Simulation summary

AgSnGe2Te4 [P2/m] (-0.75% uniaxial deformation along [010]) was studied in TM, where its electronic DOS in a window of about ±0.2 eV centered on the Fermi energy equals 0.441 states/eV per atom.